{"formula": "K4H2ClBr", "sg": "P2/m", "case": "at 6 GPa", "xc": "G0W0+BSE", "binding energy of the lowest Q = 0 exciton [eV]": 1.035, "photon energy of the first optically allowed exciton resonance [eV]": 6.205, "RI at 589 nm (incl. excitons)": 1.714}
{"formula": "NaLuRuH6", "sg": "F-43m", "case": "+2.25% shear strain between [110] and [001]", "xc": "HSE06+BSE", "remark": "doubtful", "binding energy of the lowest Q = 0 exciton [eV]": 0.532, "RI at 589 nm (incl. excitons)": 2.470}
{"formula": "HfTi₂O₆", "sg": "Cm", "xc": "HSE06+BSE", "binding energy of the lowest Q = 0 exciton [eV]": 0.661, "RI at 589 nm (incl. excitons)": 2.386}
{"formula": "YInSi₂O₇", "sg": "C2", "xc": "HSE06+BSE", "binding energy of the lowest Q = 0 exciton [eV]": 0.550, "photon energy of the first optically allowed exciton resonance [eV]": 4.974, "RI at 589 nm (incl. excitons)": 1.829}
{"formula": "boron nitride", "sg": "Fmm2", "case": "+2% biaxial strain in the (010) plane", "xc": "HSE06+BSE", "binding energy of the lowest Q = 0 exciton [eV]": 0.713, "photon energy of the first optically allowed exciton resonance [eV]": 4.920, "RI at 589 nm (incl. excitons)": 2.231, "expt.": "unstrained BN (hBN, P63/mmc): exciton binding energy 149 meV (single crystal, optical absorption and cathodoluminescence); unstrained BN (phase not stated): refractive index 2.117 (at 589 nm, 4-coordinate polymorph)"}
{"formula": "zircon-type hafnium orthosilicate", "case": "at 15 GPa", "xc": "HSE06+BSE", "binding energy of the lowest Q = 0 exciton [eV]": 1.004, "photon energy of the first optically allowed exciton resonance [eV]": 6.570, "RI at 589 nm (incl. excitons)": 2.049}
{"formula": "YGe2TaO8", "sg": "I-4m2", "case": "on the lattice of ScGe2TaO8", "xc": "HSE06+BSE", "binding energy of the lowest Q = 0 exciton [eV]": 0.750, "photon energy of the first optically allowed exciton resonance [eV]": 4.964, "RI at 589 nm (incl. excitons)": 2.124}
{"formula": "RbBe2F5", "sg": "C2", "case": "+1.5% shear strain between [010] and [100]", "xc": "HSE06+BSE", "binding energy of the lowest Q = 0 exciton [eV]": 1.951, "photon energy of the first optically allowed exciton resonance [eV]": 7.665, "RI at 589 nm (incl. excitons)": 1.425, "expt.": "unstrained RbBe2F5 (phase not stated): refractive index 1.332 (mean index)"}